DFT results

We ran revTPSS on BaCaZr2O6 (Pm) (remark: doubtful: it includes the strain energy of another functional's geometry) and found that its formation energy from the elements is -3.25 eV atom⁻¹.